How well do first-principles methods describe ZnS (F-43m)?

Lattice thermal conductivity at 300 K
- calculated, Boltzmann equation in PET-MAD, on a structure that the potential relaxed and DFT didn't, by the Boltzmann equation in a learned potential: 44.33 W/(m K)
- expt.: 0.264 W/(cm K), or 26.4 W/(m K) (thermal conductivity, zincblende, 273 K)
- expt.: 27 W/(m K) (thermal conductivity, cubic, single crystal, undoped)
- expt.: 0.26 W/(cm K), or 26 W/(m K) (thermal conductivity, zincblende, 300 K)
- expt.: 26.5 W/(m K) (thermal conductivity, zincblende, 273 K)